| Formula | Symmetry | Theory | Formation energy [eV/atom] |
|---|---|---|---|
| tetragonal TaPt5Si | #123 | r²SCAN | -0.74 |
| monoclinic LiCu5P2S8 | #6 | r²SCAN | -0.49 |
| Ca2Sc2O5 | P-3m1 | r2SCAN+rVV10 | -3.53 |
| tetragonal CdZn3Sn4N8 | #115 | r2SCAN+rVV10 | -0.07 |
| RbHf3TiN5 | R-3m | r²SCAN | -1.66 |
| cubic TcIr3 | #221 | r²SCAN | -0.14 |
| trigonal H6Si2C2O3 | #150 | r2SCAN+rVV10 | -1.20 |
| rhombohedral Ba7SrPb6Ti2O24 | #146 | HSE | -2.06 |
| AuCd-type MoPt | - | r²SCAN | -0.35 |
| trigonal Ir3BeSi2 | #164 | r²SCAN | -0.50 |
| orthorhombic ZnInGa2As3Te | #36 | r²SCAN | -0.41 |
| HfAl2 | Fd-3m | r²SCAN | -0.51 |